A neutral Ag self-interstitial (Ag_i) in cubic AgY2Mg (space group #225) (32-atom cell) was studied in PBEsol, where its density of states within about 0.4 eV of the Fermi level equals 0.987 states/eV per atom.